oxygen on a monolayer of Pt on Ru(0001), after 1000 L of O2 at 250 K by BEEF-vdW (VASP) → adsorption energy of the last O atoms -0.305 eV, mean O adsorption energy -0.247 eV